Calculated properties

Compound & Method & Remark & Electronic energy of the transition state for step 1 of 2 on the singlet pathway relative to the separated reactants [kJ/mol] \\
\hline
the gas-phase ligand exchange Mo(CH2CHCH2)4 + AlCl3 → Mo(CH2CHCH2)3Cl + Al(CH2CHCH2)Cl2 & PW6B95-D3(BJ) on a saddle from the learned potential OrbMol-v2 & not checked against measurements; DFT didn't confirm this saddle & -15.7 \\